Simulation summary

PBEsol gives Mn2Pd9Al (#123) a density of states N(E) averaged over approximately EF ± 0.4 eV of 0.849 states/eV per atom, a DOS spin polarization near EF of 8.76 % and a maximum local spin moment of 3.860 μB.
PBEsol predicts that NbPdGe (#62) has a density of states N(E) averaged over approximately EF ± 0.4 eV of 0.597 states/eV per atom.
rVV10 gives I substituting for S (site 4 of 4) in V2TaMoS8 (Pmm2) (1 in 16) a density of states N(E) averaged over approximately EF ± 0.4 eV of 0.513 states/eV per atom, a DOS spin polarization near EF of -8.31 %, a cell spin magnetic moment of 2.234 μB and a maximum local spin moment of 0.690 μB.
optB86b-vdW gives Au substituting for Ir (next to 8 Ir and 4 Ru) in RuIr3 (#123) (site fraction 1/24) a density of states N(E) averaged over approximately EF ± 0.4 eV of 0.947 states/eV per atom.
r²SCAN predicts that Cu3ZnTe4 (#215) has a density of states N(E) averaged over approximately EF ± 0.4 eV of 0.579 states/eV per atom.
PBEsol predicts that La2PdZnAs2O2 (#115) has a density of states N(E) averaged over approximately EF ± 0.4 eV of 0.386 states/eV per atom.
PBEsol gives Zr3TiCo4Ni4Zn4 (#121) a density of states N(E) averaged over approximately EF ± 0.4 eV of 0.656 states/eV per atom.
r2SCAN+rVV10 predicts that HfSnS2Te2 (#156) has a density of states N(E) averaged over approximately EF ± 0.4 eV of 0.182 states/eV per atom.
rVV10 gives a neutral Se vacancy (site 3 of 7) in TiPt3SSe7 (Cm) (24-atom cell) (remark: doubtful: it relaxed to a cell whose proportions differ from the given one's by over 8%) a density of states N(E) averaged over approximately EF ± 0.4 eV of 0.408 states/eV per atom.
LDA predicts that TiPd5Sb (#123) has a density of states N(E) averaged over approximately EF ± 0.4 eV of 0.691 states/eV per atom.
HSE06 predicts that Zr2Ru3NiSi3 (#38) has a density of states N(E) averaged over approximately EF ± 0.4 eV of 0.412 states/eV per atom.
HSEsol gives Ti5VC3N3 (Pm) a density of states N(E) averaged over approximately EF ± 0.4 eV of 0.292 states/eV per atom.
WC gives Ca4Sc4AlZn15 (R3m) (remark: doubtful: the average over energy may be far from the value at the Fermi level itself, and can even change the other way) a density of states N(E) averaged over approximately EF ± 0.4 eV of 0.580 states/eV per atom.
HSE06 predicts that O substituting for C (next to 3 Hf and 3 Zr) in Hf3ZrC2N2 (#160) (site fraction 1/8) has a density of states N(E) averaged over approximately EF ± 0.4 eV of 0.213 states/eV per atom.
LAK predicts that WGe2 (Cmcm) has a density of states N(E) averaged over approximately EF ± 0.4 eV of 0.334 states/eV per atom.
PBEsol predicts that Bi substituting for Mn in Ag4Mn3Te8 (#166) (site fraction 1/6) has a density of states N(E) averaged over approximately EF ± 0.4 eV of 0.549 states/eV per atom, a DOS spin polarization near EF of 12.43 %, a cell spin magnetic moment of 16.39 μB and a maximum local spin moment of 3.483 μB.
r2SCAN+SOC gives Bi substituting for W (site 1 of 2) in TaW2MoP4 (#156) (site fraction 1/8) a density of states N(E) averaged over approximately EF ± 0.4 eV of 0.383 states/eV per atom.
r²SCAN gives Cr4Hf2Ge5 (#72) a density of states N(E) averaged over approximately EF ± 0.4 eV of 0.678 states/eV per atom.
BEEF-vdW predicts that Ca2AgIn8 (#123) has a density of states N(E) averaged over approximately EF ± 0.4 eV of 0.449 states/eV per atom.
r2SCAN+rVV10 predicts that Ge substituting for Ti in 1T-TiTe2 (P-3m1) (5.56% Ge) has a density of states N(E) averaged over approximately EF ± 0.4 eV of 0.419 states/eV per atom.
PBEsol predicts that Ta3NbMo2 (#123) has a density of states N(E) averaged over approximately EF ± 0.4 eV of 0.972 states/eV per atom.
r²SCAN predicts that Pd substituting for Ir in Ir2CuZn5 (#139) (site fraction 1/8) has a density of states N(E) averaged over approximately EF ± 0.4 eV of 0.331 states/eV per atom.
PBEsol gives V3Al2C (#213) a density of states N(E) averaged over approximately EF ± 0.4 eV of 0.534 states/eV per atom, a Hill shear modulus of 128.5 GPa, an E_VRH of 317.3 GPa, a second-order elastic constant C11 of 349.1 GPa, a second-order elastic constant C12 of 124.5 GPa and a second-order elastic constant C44 of 140.5 GPa.
PBEsol gives Si substituting for In in indium monotelluride-II (site fraction 1/16) a density of states N(E) averaged over approximately EF ± 0.4 eV of 0.416 states/eV per atom.
r²SCAN predicts that Ca2RhPt3Ga4 (#115) has a density of states N(E) averaged over approximately EF ± 0.4 eV of 0.377 states/eV per atom.
PBEsol predicts that La substituting for Eu in EuIrAl4Si2 (#123) (site fraction 1/4) has a density of states N(E) averaged over approximately EF ± 0.4 eV of 0.496 states/eV per atom, a DOS spin polarization near EF of 44.88 %, a cell spin magnetic moment of 20.21 μB and a maximum local spin moment of 6.732 μB.
HSE06 predicts that Pb substituting for As in La2AsTe (#166) (x_Pb = 14.3%) has a density of states N(E) averaged over approximately EF ± 0.4 eV of 0.337 states/eV per atom.
r2SCAN+SOC gives hexagonal Ni3Sn a density of states N(E) averaged over approximately EF ± 0.4 eV of 0.802 states/eV per atom.
vdW-DF-cx predicts that Mg substituting for Cu in Cu2HgGeS2Te2 (#42) (site fraction 1/8) has a density of states N(E) averaged over approximately EF ± 0.4 eV of 0.155 states/eV per atom.
PBEsol gives a neutral Cu vacancy (next to 1 Au and 11 Cu) in AuCu4 (#71) (supercell size: 35 atoms) a density of states N(E) averaged over approximately EF ± 0.4 eV of 0.301 states/eV per atom.
r2SCAN+rVV10 predicts that Mn substituting for Ni (next to 4 In and 8 Ni) in Ni6InSb (#123) (site fraction 1/24) has a density of states N(E) averaged over approximately EF ± 0.4 eV of 0.589 states/eV per atom, a DOS spin polarization near EF of -11.11 %, a cell spin magnetic moment of 5.13 μB and a maximum local spin moment of 3.833 μB.
HSE06 predicts that O substituting for N (next to 3 V and 3 W) in CrV2WN4 (P-6m2) (1 in 16) has a density of states N(E) averaged over approximately EF ± 0.4 eV of 0.441 states/eV per atom.